Calculated properties

Formula & Space group & System & Theory & Lattice constant a [Å] & Lattice constant c [Å] & Density [g/cm³] & Mean distance to the nearest neighbour [Å] & Shortest distance from F to its first shell of neighbours [Å] & Longest distance from F to its first shell of neighbours [Å] \\
\hline
CaSnF6 & P312 & at 16 GPa & DFT-r2SCAN & 4.694 & 5.011 & 4.738 & 1.965 & 1.938 & 1.938 \\